First-principles data

ZnO (zinc oxide), phosphorus hopping between interstitial positions, charge state +3; HSE06 hybrid DFT (remark: In r2SCAN a form with the displaced host atom further from the guest, or the host further rearranged, lies up to 0.3 eV below the lowest compact form; At the lowest form or the saddle a carrier is only weakly bound, and spreads over much of the supercell; this method missed its lab check); (0 0 1) in-plane migration barrier: 1.37 eV
monoclinic hafnia, magnesium hopping between interstitial positions, charge state +2; r2SCAN meta-GGA (remark: this method missed its lab check); (-1 0 2) in-plane migration barrier: 2.73 eV
rutile tin dioxide, silicon–vacancy pair moving on the tin sublattice, charge state -4; HSE06 hybrid DFT (remark: r2SCAN's value in the smaller cell, where this and the later corrections are taken, differs from the larger cell's by 0.28 eV; this method missed its lab check); barrier height for migration in the [0 0 1] direction: 2.17 eV
MgO, He migration by the interstitial mechanism, rock-salt, charge 0; RPA+ on r²SCAN's orbitals (remark: this method missed its lab check); Em (3D): 0.75 eV